CsNa2AsO4 (I-42m); HSE; formation energy: -1.8 eV per atom
SrZrTeO6 (P312), at 9 GPa; r²SCAN; theoretical band gap: 3.6 eV
Ti3Se (Cmcm); MACE-MPA-0 (machine-learned potential); bulk modulus: 139 GPa
Pt3CuSn6 (R-3m); PET-OMat-S (machine-learned potential); bulk modulus: 88 GPa
Ga2SbBi (P-4m2); r²SCAN; lattice constant a: 4.411 Å; lattice constant c: 6.246 Å; density: 6.423 g/cm³; mean distance to the nearest neighbour: 2.689 Å
Hf2TaRu (P4/mmm); TM; formation energy: -0.3 eV per atom
C6H6IP (P21/m), -1.6% [010] uniaxial strain; optB88-vdW; volume: 13 Å³ per atom
ordered PbS0.25Se0.5Te0.25 (Cccm); PET-MAD-S 1.6 (machine-learned potential); volume: 30 Å³ per atom